[rigid-ion Morse (force field)] Al2ZrO5 (space group Cmcm): bulk modulus K = 200 GPa
[PBEsol] Ta₃SbN₄O₄ (space group Cm): effective mass of electrons = 1.58 m0
[rVV10] MoWP₂Br₂ (space group P6̄m2), 1.5 GPa: average DOS within approximately ±0.2 eV of the Fermi level = 0.964 states/eV per atom
[MACE-MPA-0 (machine-learned potential)] sodium bismuth sulfide (space group I4₁/amd), uniaxially strained by +2.4% along [100]: average volume per atom = 24 Å^3/atom
[r²SCAN] TaHf₂IrO₈ (space group Cmm2): theoretical density = 9.944 g/cm3, mean NN distance = 2.015 angstrom, unit cell dimension a = 6.746 angstrom, lattice constant b = 6.764 angstrom, c-axis lattice parameter = 6.281 angstrom, average distance from the Ta site to its 6 nearest neighbors = 1.994 angstrom
[GFN1-xTB (tight binding)] PtZrSe₄ (space group P3̄m1) (remark: doubtful: it relaxed to a cell whose proportions differ from the given one's by over 8%): average DOS within approximately ±0.2 eV of the Fermi level = 0.369 states/eV per atom, elastic constant C11 = 107.5 GPa, elastic constant C12 = 46.65 GPa, elastic constant C13 = 40.82 GPa, elastic constant C33 = 72.98 GPa, elastic constant C44 = -13.05 GPa
[PBEsol] ordered In₀.₅Al₀.₅N (space group R3m), cell parameters taken from InGaN₂: calculated bandgap = 0.7 eV [lab value: In0.5Al0.5N (alloy, wurtzite, P63mc): optical gap 2.56 eV (film, sputtered on sapphire, degenerate n-type 10^20-10^21 cm-3, Burstein-Moss shifted)]
[PBE] Be2Pd3 (space group Fmmm) (remark: doubtful: it relaxed to a cell whose proportions differ from the given one's by over 8%): average DOS within approximately ±0.4 eV of the Fermi level = 0.287 states/eV per atom